Simulation summary

CaAg₂Au (#139), (1 1 2) surface | r2SCAN | surface energy γ 0.7 J/m²
HfOS (hafnium oxysulfide) (#198), (2 1 0) surface | r2SCAN | surface energy γ 1.1 J/m²
CaCo₂Si₃ (#63), (2 0 1) surface, non-spin-polarized | r2SCAN | surface energy γ 1.5 J/m²
AgCdGaTe₃ (#8), (0 1 0) surface | r²SCAN+rVV10 | surface energy γ 0.3 J/m²